First-principles data

LaRh3Ga2 in No. 191, wavelength: 633, thickness: 10 by r²SCAN+rVV10, from the optical spectrum → plasma energy of the free electrons 5.39 eV
BaBeSn3 in No. 221 by r²SCAN, from the optical spectrum → plasma energy of the free electrons 6.36 eV
NiGa2 in Fm-3m, wavelength: 800, thickness: 10 by PBE, from the optical spectrum → plasma energy of the free electrons 8.16 eV
CoPtO2 in No. 166 by r²SCAN+rVV10, from the optical spectrum → plasma energy of the free electrons 4.88 eV
HfI in No. 129 by r²SCAN, from the optical spectrum → plasma energy of the free electrons 3.39 eV
ScTaC2 in No. 166 by r²SCAN, from the optical spectrum → plasma energy of the free electrons 3.72 eV
CaCu2CdZn2 in No. 65 by r²SCAN, from the optical spectrum → plasma energy of the free electrons 6.82 eV
Li2Pt2Sn in No. 156 by r²SCAN, from the optical spectrum → plasma energy of the free electrons 4.85 eV
MnP-type PdGe, wavelength: 633, thickness: 10 by PBEsol, from the optical spectrum → plasma energy of the free electrons 5.04 eV
TlY2Te6 in I4/mmm by r²SCAN, from the optical spectrum → plasma energy of the free electrons 5.71 eV
TiMoC2 in No. 166 by r²SCAN, from the optical spectrum → plasma energy of the free electrons 5.09 eV
MgPd4Al3 in No. 229 by r²SCAN, from the optical spectrum → plasma energy of the free electrons 7.69 eV
BaSb4Te3 in No. 123, wavelength: 633, thickness: 10 by PBEsol, from the optical spectrum → plasma energy of the free electrons 7.96 eV
Lu2HfSe4 in No. 65 by r²SCAN+rVV10, from the optical spectrum → plasma energy of the free electrons 4.17 eV
LiBa2Bi3 in No. 107, wavelength: 1064, thickness: 10 by PBE, from the optical spectrum → plasma energy of the free electrons 4.37 eV
LaPtP in No. 194, wavelength: 633, thickness: 10 by r²SCAN, from the optical spectrum → plasma energy of the free electrons 2.72 eV
Ca5Zn4Ga in No. 123 by r²SCAN, from the optical spectrum → plasma energy of the free electrons 5.76 eV
Na20Sr6P3 in No. 147, wavelength: 633, thickness: 10 by r²SCAN, from the optical spectrum → plasma energy of the free electrons 3.78 eV
NiPo2 in P-3m1 by r²SCAN+rVV10, from the optical spectrum → plasma energy of the free electrons 5.40 eV
NiAs-type TiSb in P63/mmc by r²SCAN, from the optical spectrum → plasma energy of the free electrons 2.93 eV
BaAl2Si2 in No. 139, wavelength: 532, thickness: 10 by PBEsol, from the optical spectrum → plasma energy of the free electrons 4.30 eV
PtZnSn in No. 216, wavelength: 633, thickness: 10 by PBE, from the optical spectrum → plasma energy of the free electrons 7.64 eV
Li4Zn3Ge in P-4m2 by r²SCAN, from the optical spectrum → plasma energy of the free electrons 5.77 eV
Mg3Pt3SnGe2 in No. 119 by r²SCAN, from the optical spectrum → plasma energy of the free electrons 6.56 eV